Formula & Symmetry & Method & Surface energy [J/m²] \\
\hline
rhombohedral Zr3NbCo8(10-11) surface & No. 160 & r²SCAN & 2.36 \\
orthorhombic LuZrGe4(104) surface & No. 38 & r²SCAN & 1.34 \\